Within HSE06, La4SeO (space group Cm) is found to have a DOS within ~0.4 eV of EF of 0.809 states/eV per atom.

Within r2SCAN, rock-salt TiC is found to have a DOS within ~0.4 eV of EF of 0.139 states/eV per atom and a maximum zone-centre phonon frequency ω_max of the modelled cell of 656.1 cm-1.

antiperovskite Co3InN was studied in SOGGA, where its DOS within ~0.4 eV of EF equals 0.789 states/eV per atom, its spin polarisation in the vicinity of the Fermi level equals -36.26 % and its maximum local spin moment equals 0.855 μB.

Within rev-vdW-DF2, SrZn2AlSi (strontium zinc aluminum silicide) (space group C2) is found to have a DOS within ~0.4 eV of EF of 0.232 states/eV per atom.

Within vdW-DF3-opt2, HfNiGe (space group Pnma) is found to have a DOS within ~0.4 eV of EF of 0.394 states/eV per atom.

La3P2Te (space group Immm) was studied in PBEsol (remark: doubtful: it relaxed to a cell whose proportions differ from the given one's by over 8%), where its DOS within ~0.4 eV of EF equals 0.350 states/eV per atom.

ordered Sr0.5Ca1.5Ag3Ga (space group R3m) was studied in PBEsol, where its DOS within ~0.4 eV of EF equals 0.487 states/eV per atom.

Sc6PtAuIn4 (space group I4/mmm) was studied in LDA, where its DOS within ~0.4 eV of EF equals 0.821 states/eV per atom.

intermetallic TaCo3 (space group Fmmm) was studied in r2SCAN, where its DOS within ~0.4 eV of EF equals 0.866 states/eV per atom, its spin polarisation in the vicinity of the Fermi level equals -65.18 %, its maximum zone-centre phonon frequency ω_max of the modelled cell equals 259.3 cm-1 and its maximum local spin moment equals 1.265 μB.

Within HSE12, hcp Ti is found to have a DOS within ~0.4 eV of EF of 0.560 states/eV per atom.

LuSnO2 (lutetium tin oxide) (space group C2/m) was studied in HSE06, where its DOS within ~0.4 eV of EF equals 0.115 states/eV per atom.

Within optB86b-vdW, RuPtO4 (ruthenium platinum oxide) (space group Cmmm) is found to have a DOS within ~0.4 eV of EF of 0.546 states/eV per atom, a spin polarisation in the vicinity of the Fermi level of 6.53 % and a maximum local spin moment of 0.277 μB.

Within PBEsol, Pb5Si7 (lead silicide) (space group P3m1) is found to have a DOS within ~0.4 eV of EF of 0.303 states/eV per atom.

Within r2SCAN, ZnSnSb2 (zinc tin antimonide) (space group Cm) is found to have a DOS within ~0.4 eV of EF of 0.118 states/eV per atom.

Within r2SCAN, intermetallic Ca8LiPd3 (space group P422) is found to have a DOS within ~0.4 eV of EF of 0.634 states/eV per atom.

HfAu3 (space group R-3m) was studied in r²SCAN+D3(BJ), where its DOS within ~0.4 eV of EF equals 0.888 states/eV per atom.